{"formula": "ordered In0.75Al0.25As", "sg": "P-43m, cubic", "case": "point defect Mn(i), an ordered alloy", "xc": "r2SCAN+rVV10", "distance from the Mn atom to its nearest neighbour, As (charge +2) [Å]": 2.56}